- amorphous HfO2 with 6.7 OH per nm², reaction O-H* + HfCl4 → O-HfCl3* + HCl at a full inhibitor layer of 1-hexyne (bound by BuCCH + OH* → C6H9* + H2O; 5.0 per nm²), less one molecule per cell,, 1.19 nm² cell: optB88-vdW//r2SCAN+rVV10 (remark: not checked against measurements; from a constrained structure, not a true saddle; one patch of a glass that a learned potential made; the true top may be higher) transition-state level, with the zero of energy at the separated reactants -0.27 eV, activation energy from the adsorbed state 0.51 eV, ΔE‡ shift of the TS level by the inhibitor (inhibited − uninhibited, best site on each) 1.22 eV